Calculations on the etch step (*Si)SiF3 → *SiF + SiF2(g) (SiF2 leaving; once the site has reacted with 2 HF) on Si(111) whose top-layer Si atoms each carry one H (1.15 nm² slab cell) with RPBE//r2SCAN+rVV10 (remark: not checked against measurements) yield a reaction energy with the adsorbed products as the final state of 1.39 eV.
Calculations on the reaction SiCl3N(C(CH3)(NCH3))(CH3)* → Me-amd* + SiCl3* on Ni/Si-terminated NiSi(111) (Me-amd: N,N'-dimethylacetamidinate) with RPBE//rev-vdW-DF2 (remark: not checked against measurements; a lower, chelated state may have been missed) yield a reaction energy for separately adsorbed reactants and products of -1.80 eV.